DFT results

* AlH(CH₃)* → AlH* + CH₃* on Al/Rh-terminated RhAl(110): rev-vdW-DF2 (remark: the barrier may be far too high, as the path may not begin at the reactant's lowest pose) dTS(Al-C), breaking bond 2.65 Å, ν‡ (magnitude of the imaginary frequency, fixed slab) 137 1/cm, Q_ads^TS (Bader, net) 0.39 e, ΔE_ZPE‡ for the forward reaction -0.03 eV
* the reaction Al(CH3)2Br* → Al(CH3)Br* + CH3* on Mo(111): rev-vdW-DF2 dTS(Al-C), breaking bond 2.70 Å, ν‡ (magnitude of the imaginary frequency, fixed slab) 28 1/cm, Q_ads^TS (Bader, net) -0.49 e, ΔE_ZPE‡ for the forward reaction -0.03 eV
* Al(CH₃CH(CH₂)CH₃)* + H* → Al* + CH₃CH(CH₃)CH₃* on Al/Sc-terminated Al₃Sc(111): rev-vdW-DF2 dTS(Al-C), breaking bond 2.23 Å, C-H separation at the saddle point for the nascent bond 1.54 Å, ν‡ (magnitude of the imaginary frequency, fixed slab) 1368 1/cm, ΔE_ZPE‡ for the forward reaction -0.04 eV
* reaction Al(CH3CH(CH2)CH3)3* → Al(CH3CH(CH2)CH3)2* + CH3CH(CH2)CH3* on Al-terminated γ-TiAl(110): rev-vdW-DF2 dTS(Al-C), breaking bond 2.56 Å, ν‡ (magnitude of the imaginary frequency, fixed slab) 46 1/cm, Q_ads^TS (Bader, net) -0.81 e, ΔE_ZPE‡ for the forward reaction -0.04 eV
* Al(C₂H₅)₃* fragmentation step giving Al(C₂H₅)₂* + C₂H₅* on a θ-CuAl₂(001) slab terminated by Al: rev-vdW-DF2 (remark: the saddle has no imaginary mode on a rigid slab) dTS(Al-C), breaking bond 2.55 Å, Q_ads^TS (Bader, net) -0.48 e, ΔE_ZPE‡ for the forward reaction 0.01 eV
* Al(CH₃CH(CH₂)CH₃)* + H* → Al* + CH₃CH(CH₃)CH₃* on Al/Co-terminated CoAl(110): rev-vdW-DF2 dTS(Al-C), breaking bond 2.21 Å, C-H separation at the saddle point for the nascent bond 1.43 Å, ν‡ (magnitude of the imaginary frequency, fixed slab) 1245 1/cm, Q_ads^TS (Bader, net) 0.75 e, ΔE_ZPE‡ for the forward reaction -0.03 eV
* the reaction Al(C2H5)(acac)* → Al(acac)* + C2H5* on Al-terminated RuAl(100), acac: acetylacetonate: rev-vdW-DF2 dTS(Al-C), breaking bond 2.41 Å, ν‡ (magnitude of the imaginary frequency, fixed slab) 430 1/cm, Q_ads^TS (Bader, net) -2.53 e, ΔE_ZPE‡ for the forward reaction -0.08 eV
* the reaction Al(CH3)ClI* → AlClI* + CH3* on Al-terminated Al3Ta(110): rev-vdW-DF2 (remark: the saddle has no imaginary mode on a rigid slab) dTS(Al-C), breaking bond 3.58 Å, Q_ads^TS (Bader, net) -1.29 e, ΔE_ZPE‡ for the forward reaction -0.03 eV
* dissociation of Al(CH₃CH(CH₂)CH₃)2(Cp)* into Al(CH₃CH(CH₂)CH₃)(Cp)* and CH₃CH(CH₂)CH₃* on Al/Ir-terminated IrAl(110): rev-vdW-DF2 dTS(Al-C), breaking bond 3.64 Å, ν‡ (magnitude of the imaginary frequency, fixed slab) 41 1/cm, Q_ads^TS (Bader, net) -0.09 e, ΔE_ZPE‡ for the forward reaction -0.05 eV
* the reaction Al(dmap)(CH3)2* → Al(dmap)(CH3)* + CH3* on Al/Ni-terminated NiAl(110), dmap: 1-dimethylamino-2-propoxide: rev-vdW-DF2 dTS(Al-C), breaking bond 2.13 Å, ν‡ (magnitude of the imaginary frequency, fixed slab) 34 1/cm, Q_ads^TS (Bader, net) -0.29 e, ΔE_ZPE‡ for the forward reaction 0.03 eV
* Al(CH₃)₂(ads) → Al(CH₃)(ads) + CH₃(ads) on Ru(10-15): rev-vdW-DF2 dTS(Al-C), breaking bond 2.61 Å, ν‡ (magnitude of the imaginary frequency, fixed slab) 109 1/cm, Q_ads^TS (Bader, net) 0.81 e, ΔE_ZPE‡ for the forward reaction -0.02 eV
* surface reaction Al(N(CH₃)₂)(CH₃)(ads) → Al(N(CH₃)₂)(ads) + CH₃(ads) on the Al termination of Al₃Ti(110): rev-vdW-DF2 dTS(Al-C), breaking bond 3.97 Å, ν‡ (magnitude of the imaginary frequency, fixed slab) 172 1/cm, Q_ads^TS (Bader, net) -1.44 e, ΔE_ZPE‡ for the forward reaction -0.05 eV
* reaction Al(Me-amd)(CH3)2* → Al(Me-amd)(CH3)* + CH3* on Ni(111), Me-amd: N,N'-dimethylacetamidinate: rev-vdW-DF2 dTS(Al-C), breaking bond 2.48 Å, ν‡ (magnitude of the imaginary frequency, fixed slab) 72 1/cm, Q_ads^TS (Bader, net) 0.39 e, ΔE_ZPE‡ for the forward reaction -0.03 eV